DFT results

Task: estimate the ωB97M(2)//PBE0-D3(BJ) result for the gas-phase reaction AsH2(NiPr2) → AsH + HNiPr2 (remark: not checked against measurements).
Answer: ΔH(298 K) of reaction 118.0 kJ/mol

Task: estimate the harmonic transition-state theory on r2SCAN+rVV10//rev-vdW-DF2 result for the reaction NH3* + O* → NH2* + OH* on Al-terminated γ-TiAl(110) (remark: the same calculation in rev-vdW-DF2 missed its lab check on barriers; the surface itself rearranges; a lower minimum lies just before the saddle; the slab's lower magnetic state isn't used).
Answer: log10 k_fwd (s⁻¹ per site, unit coverages) at 200 °C -1.7, log10 k_fwd (s⁻¹ per site, unit coverages) at 300 °C 0.7 and log10 k_fwd (s⁻¹ per site, unit coverages) at 400 °C 2.3

Q: What does r2SCAN with HSE06 band edges give for an interstitial hydrogen atom (H(i)) in rutile magnesium difluoride (atoms exchanged with reservoirs of the pure elements) (remark: not checked against measurements)?
A: The formation energy with the Fermi level at midgap is 1.11 eV and the defect charge state q (EF at midgap) is 1 e.

Q: What does r2SCAN + Boltzmann transport give for FeB-type TiSi(010) with a flat, clean surface (primitive surface cell) (remark: this method missed its lab check on pure metals)?
A: The surface diffuseness 1 − p (0 = fully specular) is 0.346, the Δρ·d per surface, thick-film limit, averaged over current directions is 21.57 μΩ cm nm, the resistivity increase due to surface scattering times film thickness, per surface, for thick films carrying current along [001] is 27.08 μΩ cm nm, the resistivity increase due to surface scattering times film thickness, per surface, for thick films carrying current along [100] is 16.42 μΩ cm nm, the unrelaxed 1 − p, with p the Fuchs specularity parameter (0 for specular reflection) is 0.343 and the (ρ − ρ_bulk)·d per surface of a thick film in the fully diffuse limit is 62.31 μΩ cm nm.

Q: What does LAK on r2SCAN geometries give for a Ga atom (neighbours O at 1.81, 1.82 and 1.92 Å; H at 1.66 Å; nearest metal Zn at 3.05 Å; 1.66 Å from the defect) at an O vacancy holding two H (charge 0; as two H on metals; the missing O was bonded to 2 In and 1 Ga; nearest metals Ga at 1.9 Å, In at 2.0 Å, In at 2.5 Å, Zn at 3.1 Å and Ga at 3.4 Å) in amorphous InGaZnO4 (cooled at 3 K/ps) (remark: such values missed their lab check; a learned potential made the glass)?
A: The C_Q(⁷¹Ga) is -17.8 MHz and the electric field gradient asymmetry parameter is 0.47.

Q: What does DD-PBE0 give for O vacancy in amorphous In–Zn–O with a cation ratio In:Zn of 2:1 (S3 (168-atom structural model)) (remark: a learned potential made the glass; not checked against measurements; corrected for the glass's own relaxation; a lower path may be missing)?
A: The activation energy for long-range migration out of the deepest trap site, charge +2 is 1.22 eV.

Task: estimate the transition-state theory on optB88-vdW//r2SCAN+rVV10 result for (cyclopentadienyl)trimethoxohafnium adsorbed on a full inhibitor layer of butanethiol (bound by BuSH → C4H9S* + ½ H2; 5.7 per nm²), less one molecule per cell, on clean Ru(0001) (1.57 nm² supercell) (remark: not checked against measurements; with estimated vibrations).
Answer: Ea(molecular desorption, 250 °C) in the Arrhenius rate law 0.82 eV, log10(k_des/s⁻¹) for molecular desorption at 150 °C 8.5, log10(k_des/s⁻¹) for molecular desorption at 250 °C 10.4 and log10(k_des/s⁻¹) for molecular desorption at 350 °C 11.7

Task: estimate the r2SCAN on HSE06 geometries result for a nitrogen interstitial (N(i)) in wurtzite aluminium nitride (P63mc) (charge 0, spin 1/2, about Cs symmetry, nucleus: N with 1 N at 1.36 Å and 3 Al at 1.84 to 2.23 Å, part of the defect, 1.36 Å from the atom with the most spin) (remark: in a test radical the isotropic part was over 25% off the all-electron value).
Answer: ¹⁴N isotropic hyperfine coupling constant 12.2 MHz and nitrogen-14 anisotropic hyperfine parameter (A∥ − a)/2 13.4 MHz

Q: What does LDA give for wurtzite GaN with Sr on 4.17% of the cation sites and Sn on 4.17% of the cation sites (stress-free, one quasi-random Ga44Sr2Sn2N48 cell, single domain) (remark: not checked against measurements)?
A: The piezoelectric modulus e33 is 0.86 C/m2, the piezoelectric modulus e31 is -0.46 C/m2, the piezoelectric modulus e15 is -0.35 C/m2 and the thin-film piezoelectric stress constant e31,f (clamped) is -0.71 C/m2.

Q: What does r2SCAN+rVV10//rev-vdW-DF2 give for CH2OH(ads) → HCHO(ads) + H(ads) on Si-terminated RhSi(011) (MnP type, axes b < a < c) (remark: not checked against measurements)?
A: The ΔE_rxn (species adsorbed separately) is -0.54 eV.

Q: What does harmonic transition-state theory on rev-vdW-DF2 give for the reaction NH2* + NH* → NH3* + N* on N/Ti-terminated TiN(100) (remark: this method missed its lab check on barriers; a lower minimum than the products' lies just after the saddle)?
A: The common logarithm of the rate constant of the back reaction in s⁻¹ per site, at 300 °C and unit coverages is 11.6.

Task: estimate the scalar-relativistic r2SCAN result for a neutral Cr atom interacting with a neutral Os atom in vacuum (lowest-energy electronic state found).
Answer: highest occupied one-electron energy level at an internuclear separation of 0.7 Å -4.45 eV, highest occupied one-electron energy level at an internuclear separation of 0.8 Å -4.18 eV, highest occupied one-electron energy level at an internuclear separation of 0.9 Å -4.19 eV, highest occupied one-electron energy level at an internuclear separation of 1 Å -4.20 eV, highest occupied one-electron energy level at an internuclear separation of 1.1 Å -3.38 eV and highest occupied one-electron energy level at an internuclear separation of 1.2 Å -3.44 eV